Calculated properties

Within DFT-LDA, tetragonal Mg2YAu2 (I4/mmm, tetragonal) is found to have a lowest zone-center optical phonon frequency (negative if imaginary) of 72.76 1/cm.

Within GGA-PBEsol, cubic MnGa12 (Im-3, cubic) is found to have a net spin moment of 0.03 μ_B/atom.

Within r2SCAN+SOC, hexagonal Pd5In (P-6m2, hexagonal) (in the Ag5In lattice) is found to have an average DOS within approximately ±0.2 eV of the Fermi level of 1.549 states/eV per atom.

monoclinic Ba2Ag5BiS6 (C2/m, monoclinic) was studied in PET-MAD-S 1.6+D3(BJ) (machine-learned potential), where its formation energy from the elements equals -0.95 eV per atom.